Calculated properties

Compound & Symmetry & Case & Theory & Computed energy band gap [eV] & experimental value \\
\hline
4H-Ag & - & started as P63/mmc & LDA & 0.00 & Ag (phase not stated): band gap 0 eV (a metal, no gap) \\
Sn$_{4}$S$_{7}$Se & No. 156 & +3% uniaxial strain along [0001] & PBE+D3(BJ) & 0.54 & - \\
IrMn & No. 123 & -2.4% biaxial strain in the (001) plane & GGA-PBEsol & 0.00 & - \\
IrRhCo$_{2}$ & No. 156 & - & GGA-PBEsol & 0.00 & - \\
VBC & No. 187 & -1.2% biaxial strain in the (11-20) plane & r²SCAN & 0.00 & - \\
NaPb & No. 123 & - & LDA+SOC & 0.00 & - \\
Na$_{2}$LiS$_{3}$ & No. 38 & +1% biaxial strain in the (001) plane & GGA-PBE & 0.58 & - \\
NbZn3 & Pm-3m & on the lattice of VZn3 & LDA & 0.00 & - \\
PbSn$_{2}$C$_{3}$ & No. 156 & -1% uniaxial strain along [0001] & GW (G0W0@PBE) & 0.35 & - \\
BiAlO3 & R3m & - & GGA-PBE & 2.65 & - \\
WMoO$_{6}$ & No. 26 & +1% uniaxial strain along [010] & HSE & 2.85 & - \\
Pt$_{2}$Ni$_{2}$Ga$_{3}$Al$_{3}$ & No. 6 & +3% biaxial strain in the (001) plane, other dimensions held & LDA & 0.00 & - \\
Al$_{2}$PAs & No. 160 & - & GW (G0W0@PBE) & 2.08 & - \\
MgSnO$_{3}$ & No. 62 & - & HSE & 3.91 & MgSnO3 (phase not stated): optical gap 3.38 eV (film, direct allowed, spray-deposited from 1:1 Mg:Sn solution, annealed at 500 C, Tauc plot) \\
Mg$_{6}$S$_{5}$Se & No. 156 & - & GGA-PBEsol & 2.65 & - \\
Ta$_{2}$O$_{5}$ & No. 65 & -3% biaxial strain in the (001) plane & HSE06@PBE & 3.98 & unstrained Ta2O5 (phase not stated): band gap 3.9 eV \\